Simulation summary

We ran r²SCAN on an ordered alloy with In substituting for 1 of 16 Si atoms in elemental silicon (space group #227) (F-43m Si15In simulation cell, zero net charge) (remark: good to about 1 Å³) and found that its volume change per In atom (from the pure host) is 12.3 Å³.